Compound; Symmetry; Functional; Result
MnFr₂Se₂; Ibam; r²SCAN+rVV10; E_f -1.26 eV atom⁻¹
SnInPt₂; Pmmn; r²SCAN; "per-atom electron population of the occupied Sn(5s) states 1.5; EF-referenced center of mass of the occupied Sn 5s partial DOS -7.69 eV; per-atom electron population of the occupied Sn(5p) states 2.4; EF-referenced center of mass of the occupied Sn 5p partial DOS -3.92 eV"